## bare Ta(110), ordered monolayer of the phosphonic acid C11H26NO3P (R-PO(OH)2 → RPO3H* + ½ H2, R = 11-aminoundecyl), 5.21 molecules per nm², 2 per cell
optB88-vdW on rev-vdW-DF2 geometries results
remark: not checked against measurements
reaction energy per molecule relative to the uncoated surface and gas-phase molecules (negative = favorable): -4.43 eV

## amorphous ternary oxide containing indium and gallium in a mole ratio of 1 to 1, O atom (bonded to 3 In; 3.30 Å from the defect) at an O vacancy (charge +2; the missing O was bonded to 2 In and 1 Ga; nearest metals In at 2.3 Å, In at 2.4 Å, Ga at 3.3 Å, In at 3.4 Å and In at 3.6 Å)
r2SCAN meta-GGA results
remark: not checked against measurements; a learned potential made the glass; without the cell's charged background, about 0.2 eV higher per unit of positive charge; with the core hole its sign may differ
initial-state O 1s binding energy relative to the average for oxygen in the defect-free film: -0.24 eV
initial-state chemical shift of the O 1s XPS binding energy from the same atom's defect-free value: 0.06 eV

## cubic GaP, oxygen–silicon defect pair (O_{P}–Si_{Ga}), charge +1, spin 1/2, about Cs symmetry, nucleus: P with 4 Ga at 2.33 to 2.38 Å, 2.33 Å from the atom with the most spin, mean of 2 alike
HSE06 hybrid DFT results
remark: this charge is never the stable one; the isotropic part lacks core polarization
isotropic hfcc a(³¹P): 32.6 MHz
b(³¹P) (A∥ = a + 2b): 9.34 MHz

## rutile O2Sn (P4_2/mnm), yttrium replacing tin, charge 0, spin 1/2, about Cs symmetry, nucleus: Y with 6 O at 2.13 to 2.38 Å, part of the defect, 2.38 Å from the atom with the most spin
HSE06 hybrid DFT results
remark: the isotropic part lacks core polarization
isotropic hyperfine constant a of yttrium-89: 4.32 MHz
⁸⁹Y dipolar hyperfine coupling constant T (A∥ = A_iso + 2T): 0.20 MHz

## bulk Sc2O3 crystal (Ia-3), etch reaction 1/2 Sc2O3(s) + 3 CH3COOH(g) → Sc(CH3COO)3(g) + 1.5 H2O(g)
ωB97M-V//r2SCAN+rVV10 results
remark: only r2SCAN+rVV10 has a lab check's verdict
overall ΔE per removed atom: 0.62 eV

## a free-standing (111) film of 5 cation layers cut from cubic (fluorite, Fm-3m) CeO2, with 5 HF taken up on each face per 51 Å² cell
one-shot HSE06 on r2SCAN+rVV10 orbitals and geometries results
remark: not checked against measurements; some molecules are loosely bound and turn easily; sensitive to the arrangement of H
shift in bulk-based ionization potential from the bare-slab value (averaged over both surfaces): 1.38 eV

## zircon-type O4SiZr, phosphorus–hydrogen defect pair (P_{Si}–H_{i}), charge -1, spin 1/2, about C1 symmetry, nucleus: P with 1 H at 1.38 Å and 4 O at 1.58 to 1.71 Å, part of the defect, 3.83 Å from the atom with the most spin
HSE06 hybrid DFT results
remark: this charge is never the stable one
spin-up minus spin-down electron count in the atom's Voronoi cell: 0.007 electrons
net p-electron spin within the atom's projector augmented-wave sphere: 0.003 electrons
N_d↑ − N_d↓ in the atom's PAW sphere: 0.003 electrons

## interstitial hydrogen in amorphous indium tin zinc oxide (In:Sn:Zn = 1:1:1), E_F = E_C, 18 sampled sites capable of trapping electrons
r2SCAN meta-GGA results
remark: a learned potential made the glass; not checked against measurements
fraction of sites with stable charge state +1: 100 %

## SiH3CH3* dissociation to CH3* and SiH3* on the Si-terminated TaSi2(10-12) surface at a precoverage of 7.9 Br nm⁻², surface cell area 1.53 nm²
harmonic transition-state theory on RPBE//rev-vdW-DF2 results
remark: the layer has a lower arrangement that the search missed; the surface itself rearranges; the layer rearranges into a higher form than its reference, and a lower one may exist; may include a further rebuilding of the surface
log10(s_r) at 300 °C, with s_r the reactive sticking coefficient without blocking by the layer: -48.4

## AlN(0001) with every outermost Al singly capped (NH2:NH3 = 3:1), after adsorptive uptake of 2.0 HF nm⁻², 1.00 nm² surface cell
r2SCAN+rVV10 results
remark: the polar slab has an unscreened field
modification-induced vacuum level shift, measured against the potential deep inside the slab: 0.00 eV

## In-Ga-Zn oxide (amorphous, 1:1:4 metal atomic ratio), Zn atom (bonded to 3 O; to 4 O without the defect; 3.82 Å from the defect) at interstitial H (charge -1; as a hydroxyl; nearest metals Zn at 2.5 Å, Zn at 2.5 Å, In at 2.7 Å, Zn at 2.7 Å and Zn at 2.8 Å)
HSE06 on r2SCAN geometries results
remark: such values missed their lab check; a learned potential made the glass; metals trap two of the electrons, and in HSE06 such forms are almost never as stable as charge +1; includes a lasting rearrangement of the glass
⁶⁷Zn quadrupole coupling C_Q (eQV_zz/h): 50.8 MHz

## the reaction MoF5(g) + 5/3 NH3(g) → MoN(s) + 1/3 N2(g) + 5 HF(g)
rev-vdW-DF2 results
remark: this method missed its lab check, putting depositions too far uphill
ΔE_elec of reaction: 0.88 eV
reaction free energy at 200 °C with each gas at 1 bar: -0.74 eV
reaction free energy at 300 °C with each gas at 1 bar: -1.04 eV
reaction free energy at 400 °C with each gas at 1 bar: -1.34 eV

## Os adatom on Pd(111)
transition-state theory on RPBE with PBEsol's prefactor results
remark: the same calculation in r2SCAN+rVV10 missed its lab check on barriers; functionals disagree on its spin; the slab's magnetism may be an artefact; only a scale, as the barrier is under 3 kT
rate constant k_hop(100 °C) per path, easiest direction: 1.5e+11 s⁻¹
rate constant k_hop(250 °C) per path, easiest direction: 3.3e+11 s⁻¹
rate constant k_hop(400 °C) per path, easiest direction: 5.2e+11 s⁻¹

## monoclinic HfO2 (P2_1/c), titanium–vacancy defect pair (Ti_{Hf}–V_{O}), on O bonded to 3 Hf at 2.08 Å on average, magnetization 2 μB per cell at charge 0 and 1 μB per cell at charge -1, not the lowest-energy form at charge -1
r2SCAN meta-GGA results
remark: the spin is unsure; such energies were too low in their lab check
vertical absorption energy for exciting an electron from the defect at charge -1 to the conduction band: 1.79 eV

## gas-phase dissociative electron attachment e⁻ + Ga(OH)(Me-amd)2 → Ga(OH)(Me-amd) + Me-amd⁻, Me-amd: N,N'-dimethylacetamidinato
PBE0-D3(BJ)//ωB97X-D3(BJ) results
remark: not checked against measurements
thermochemical onset at 0 K: 2.00 eV

## hydroxylated α-Al2O3(0001), with 15.3 bridging OH per nm², C atom (in C5O5W; bonded to O and W; C-O 1.15 Å, C-W 2.04 Å; one of 4 alike) of the adsorbed product of the step W(CO)6 → W(CO)5* + CO, coverage 0.73 per nm²
r2SCAN+rVV10 results
remark: the product may have lower forms
height relative to the topmost heavy atom of the surface before adsorption: 2.6 Å